First-principles data

| Crystal | Symmetry | Case | Functional | Remark | Result |
|---|---|---|---|---|---|
| the gas-phase ion-pair formation e⁻ + TeH(iPr) → TeH⁻ + iPr⁺ + e⁻ | - | - | PBE0-D3(BJ)//ωB97X-D3(BJ) | not checked against measurements | thermochemical threshold energy at 0 K 7.38 eV |
| silicon | Fd-3m, No. 227 | Ga substituting for Si at the 90° Shockley partial, Burgers vector 1/6⟨112⟩, line along ⟨110⟩, glide plane (111), core structure: glide set, with the single-period reconstruction, one defect per 15.4 Å of line | HSE06 on r²SCAN geometries | the same calculation in r2SCAN missed its lab check | binding energy to the dislocation (positive if they attract, charge -1) 0.39 eV |